Simulation summary

| formula | symmetry | functional | remark | result |
|---|---|---|---|---|
| orthorhombic ThAl | Cmcm, #63 | r2SCAN | - | width of the photon-energy range with indefinite permittivity 0.00 eV; C* 3; L* value 83; a* 0.00; color coordinate b* -3; lowest plasma energy ħω_p over all polarisations 2.14 eV |
| LiAlSe2 | I-42d | time-dependent r²SCAN | - | main EELS peak energy (TDDFT) 16.4 eV |
| monoclinic Mg₂CdSe₃ | Cc, #9 | HSEsol | - | E_f -1.18 eV/atom |
| tetragonal GdPt₂Si₂ | P4/nmm, #129 | r²SCAN+rVV10 | the magnetic order is undecided | net magnetization 0.00 μB/atom |